Computed values

1. orthorhombic Ca2Si [Pnma], -2% uniaxial strain along [010]: SevenNet-0+D3(BJ) (machine-learned potential) cell volume per atom 26.3 Å³/atom